Hf₂TaC₂N [P3m1], (112̄0) surface plane, 9.6-Å-thick slab by optB88-vdW => average DOS within approximately ±0.2 eV of the Fermi level 0.351 states/eV per atom
TaSi₂C₃ [Cm], neutral C on the Si site (C_Si) (site 4 of 4), 36-site supercell by DFT-r2SCAN => average displacement of first-nearest-neighbor atoms away from the defect site -0.228 angstrom, maximum atomic displacement in the host lattice 0.343 angstrom
BaCa2LaNi [P4/mmm], neutral Ca-on-La antisite, 30-atom cell, from the pure elements by DFT-PBEsol => ΔE_f 0.17 eV
yttrium silicide (Y₃Si₄) [Cmcm], Ga dopant on a Si site (Ga_Si) (next to 2 Si), sublattice concentration 1/16 by PET-OMat-S (machine-learned potential) => energy of substitution 0.36 eV
strontium boride (SrB₆) [Pm3̄m], (110) surface plane, 14.8-Å-thick slab by PBEsol+D3(BJ) (remark: doubtful: it includes the strain energy of another functional's geometry) => E_surf 3.41 J/m^2
CsCl-type RhIn [Pm3̄m], Sn dopant on an In site (Sn_In), sublattice concentration 1/16 by MS-PBEl (remark: doubtful: it includes the strain energy of another functional's geometry) => energy of substitution 0.08 eV
Ti2MoBi [P4/mmm], neutral Ti-on-Mo antisite, 32-atom cell by DFT-r2SCAN => average DOS within approximately ±0.4 eV of the Fermi level 0.709 states/eV per atom
ordered Hf₁.₅Zr₁.₅In₄ [Amm2] by DFT-r2SCAN => density 8.708 g/cm^3, ⟨d_NN⟩ 3.024 angstrom, a-axis lattice constant 3.151 angstrom, b-axis lattice constant 14.42 angstrom, c-axis length 14.50 angstrom, mean interatomic distance between hafnium and its 10 nearest neighbouring atoms 3.113 angstrom